Calculated properties

compound  symmetry  method  net magnetic moment [μB per atom]
cubic Sr2MnTaO6  Fm-3m, cubic  PBEsol+SOC  0.40
orthorhombic W5Co  Cmmm, orthorhombic  DFT (LDA)  0.22